{"compound": "MgCdTe2", "space_group": "P-4m2", "system": "-2.4% [001] uniaxial strain", "method": "PBE+D3(BJ)", "ΔE vs. the undeformed cell [meV/atom]": 1.116, "stress along the uniaxial loading direction (positive for tension) [GPa]": -0.385}
{"compound": "Ga2Al3BAs6", "space_group": "P3m1", "system": "shear strain of +2.25% between the [11-20] and [1-100] directions", "method": "r²SCAN", "ΔE vs. the undeformed cell [meV/atom]": 1.547, "shear stress [GPa]": 1.021}
{"compound": "HfTi3O8", "space_group": "P2/m", "system": "(001) plane strained biaxially by -2.4%", "method": "PBE", "ΔE vs. the undeformed cell [meV/atom]": 12.69, "average in-plane stress (σxx + σyy)/2 (tensile > 0) [GPa]": -7.450}
{"compound": "Cd3MgZn2O6", "space_group": "P31m", "system": "+0.5% uniaxial strain along [11-20]", "method": "MACE-MPA-0 (machine-learned potential)", "ΔE vs. the undeformed cell [meV/atom]": 0.096, "stress along the uniaxial loading direction (positive for tension) [GPa]": 0.422}